Relaxed structures from a DFT study of Sb substituting for Si at the (103)[010] symmetric tilt grain boundary in C11b MoSi2

They can include metastable forms and reference structures, such as a clean host or a free molecule. Learned potentials proposed many of the starting structures, and made any amorphous part.

A slab (Mo60SbSi119), relaxed in r2SCAN with the first 15 atoms held:
180
Lattice="8.0044 6.1925 0 -8.0044 6.1925 0 0 0 35.27" pbc="T T F"
Si -2.403 2.334 18.648
Si 0.799 2.334 18.648
Mo -4.004 4.343 18.646
Mo -0.802 4.343 18.646
Mo 2.4 4.343 18.646
Mo 5.601 4.343 18.646
Si -5.604 6.364 18.648
Si -2.403 6.364 18.648
Si 0.799 6.364 18.648
Si 4 6.364 18.648
Si 7.202 6.364 18.648
Si -4.004 8.526 18.648
Si -0.802 8.526 18.648
Si 2.4 8.526 18.648
Mo 0.799 10.535 18.646
Sb 5.6 5.924 5.949
Si 4.028 3.757 6.514
Si -2.4 3.875 6.526
Si 0.797 3.888 6.479
Si -0.82 9.952 6.515
Si 2.414 10.081 6.477
Mo -0.756 1.883 6.616
Si -4.038 6.039 6.58
Si -0.766 6.04 6.582
Si -7.152 6.12 6.62
Si 2.345 6.12 6.616
Mo -5.586 8.034 6.622
Mo -2.398 7.96 6.626
Mo 0.789 8.035 6.623
Mo 3.964 8.075 6.618
Si -2.4 2.262 8.498
Si 0.808 2.28 8.523
Mo 5.604 4.342 8.516
Mo -4.007 4.355 8.546
Mo -0.795 4.355 8.544
Mo 2.407 4.36 8.512
Si -2.401 6.388 8.544
Si 4.024 6.419 8.514
Si 7.183 6.419 8.514
Si -3.99 8.451 8.54
Si -0.81 8.451 8.54
Si 2.397 8.472 8.523
Mo 0.795 10.553 8.511
Si -5.593 6.418 8.562
Si 0.794 6.418 8.562
Si -5.606 4.764 10.544
Si -2.4 4.764 10.549
Si 0.806 4.764 10.543
Si 4.008 4.769 10.529
Si -0.803 10.961 10.529
Mo 0.801 0.629 10.579
Si -0.803 2.685 10.562
Si 2.403 2.691 10.567
Mo -4.002 6.822 10.59
Mo -0.799 6.822 10.59
Mo 2.402 6.822 10.579
Mo 5.604 6.822 10.57
Si -2.4 8.886 10.563
Si 0.8 8.884 10.568
Si 4.006 8.877 10.562
Si -0.801 1.046 12.566
Mo -2.401 3.101 12.588
Mo 0.803 3.103 12.588
Mo 4.004 3.104 12.587
Si -4.002 5.157 12.596
Si -0.799 5.158 12.596
Si 2.405 5.16 12.592
Si 5.604 5.158 12.588
Si -5.604 7.239 12.571
Si -2.4 7.24 12.575
Si 0.803 7.239 12.571
Si 4.004 7.238 12.567
Mo -0.8 9.297 12.588
Mo 2.401 9.295 12.588
Si 0.798 11.353 12.592
Si 0.8 1.441 14.616
Si -4.002 3.526 14.59
Si -0.799 3.526 14.59
Si 2.402 3.526 14.589
Mo -5.603 5.583 14.613
Mo -2.401 5.582 14.614
Mo 0.802 5.583 14.613
Mo 4.003 5.583 14.611
Mo 7.204 5.583 14.611
Si -4.002 7.634 14.616
Si -0.799 7.634 14.616
Si 2.402 7.633 14.616
Si 5.604 7.633 14.616
Si -2.401 9.719 14.589
Si 0.801 9.719 14.589
Mo -0.799 1.862 16.629
Mo 2.403 1.862 16.629
Si -2.401 3.918 16.627
Si 0.801 3.918 16.626
Si 4.003 3.918 16.626
Si -7.204 5.996 16.627
Si -4.002 5.996 16.628
Si -0.8 5.996 16.628
Si 2.402 5.996 16.627
Si 5.603 5.996 16.627
Mo -2.4 8.055 16.629
Mo 0.802 8.055 16.629
Mo 4.004 8.055 16.629
Si -0.8 10.111 16.626
Si 2.401 10.111 16.626
Mo -0.806 1.863 20.661
Mo 2.396 1.863 20.661
Si -2.405 3.92 20.669
Si 0.797 3.92 20.669
Si 3.999 3.92 20.669
Si -7.207 5.998 20.669
Si -4.006 5.998 20.669
Si -0.804 5.998 20.669
Si 2.398 5.998 20.669
Si 5.6 5.998 20.669
Mo -2.406 8.055 20.661
Mo 0.795 8.055 20.661
Mo 3.997 8.055 20.661
Si -0.804 10.113 20.669
Si 2.398 10.113 20.669
Si 0.797 1.443 22.682
Si -4.006 3.526 22.705
Si -0.804 3.526 22.705
Si 2.398 3.526 22.705
Mo -5.607 5.585 22.683
Mo -2.405 5.585 22.683
Mo 0.797 5.585 22.683
Mo 3.999 5.585 22.684
Mo 7.2 5.585 22.683
Si -4.006 7.636 22.682
Si -0.804 7.636 22.682
Si 2.398 7.636 22.682
Si 5.599 7.636 22.682
Si -2.405 9.718 22.705
Si 0.797 9.718 22.705
Si -0.804 1.056 24.732
Mo -2.405 3.111 24.691
Mo 0.797 3.111 24.691
Mo 3.999 3.111 24.691
Si -4.006 5.17 24.706
Si -0.804 5.17 24.706
Si 2.398 5.17 24.706
Si 5.6 5.17 24.706
Si -5.607 7.248 24.732
Si -2.405 7.248 24.732
Si 0.797 7.248 24.732
Si 3.999 7.248 24.732
Mo -0.804 9.303 24.691
Mo 2.398 9.303 24.691
Si 0.797 11.362 24.706
Mo 0.796 0.643 26.742
Si -0.803 2.701 26.732
Si 2.398 2.701 26.732
Mo -4.007 6.836 26.742
Mo -0.805 6.836 26.742
Mo 2.397 6.836 26.742
Mo 5.599 6.836 26.742
Si -2.404 8.894 26.732
Si 0.798 8.893 26.732
Si 3.999 8.893 26.732
Si -5.605 4.751 26.759
Si -2.404 4.751 26.759
Si 0.798 4.751 26.758
Si 4 4.751 26.759
Si -0.803 10.944 26.759
Si -2.405 2.356 28.694
Si 0.797 2.356 28.694
Mo -4.002 4.316 28.659
Mo -0.8 4.316 28.659
Mo 2.402 4.316 28.659
Si -4.006 8.549 28.694
Si -0.804 8.548 28.694
Si 2.398 8.548 28.694
Mo -2.401 10.508 28.659
Mo 0.801 10.508 28.659
Si -5.606 6.348 28.776
Si -2.404 6.348 28.776
Si 0.798 6.348 28.776
Si 3.999 6.348 28.776
Si 7.202 6.348 28.776
